Calculated properties

The vacancy–vacancy complex (V_Zr–V_O) in monoclinic ZrO₂ (charge -3, spin 1/2, on the O site with 3 Zr at a mean 2.09 Å, about C1 symmetry, nucleus: Zr with 6 O at 2.04 to 2.26 Å, with the most spin) was studied in PBEsol on HSE06 geometries (remark: not checked against measurements), where its quadrupole coupling eQVzz/h of ⁹¹Zr equals -50.6 MHz.

Within HSE06, a Ti-on-Hf substitution in HfZrO₄ (space group Pc) (polar orthorhombic phase, Hf and Zr in alternate (001) planes, charge +1, spin 1/2, about C1 symmetry, nucleus: Zr with 7 O at 2.03 to 2.29 Å, 2.29 Å from the atom with the most spin) (remark: not checked against measurements; a lower, rearranged state exists) is found to have a quadrupole coupling eQVzz/h of ⁹¹Zr of -38.3 MHz and a field-gradient asymmetry η of 0.45.